Q: What does r²SCAN give for NbNi5 (C2/m)?
A: The average nearest-neighbor distance at the 12-coordinate Nb site is 2.551 angstrom.